HgZnSeTe (Pmn2$_1$, No. 31), +0.5% uniaxial strain parallel to [100] by PET-OMAD-S (machine-learned potential) -> average volume per atom 28 Å³ per atom
CrIr$_3$ (P6$_3$/mmc, No. 194) by DFT-r2SCAN (remark: doubtful) -> average volume per atom 14 Å³ per atom